a single Mo adatom on bare NiAl(110) (unreacted with the surface) was studied in r²SCAN+rVV10 (remark: this method missed its lab check), where its E$_{bind}$ vs. free atom (> 0 if bound) equals 2.83 eV.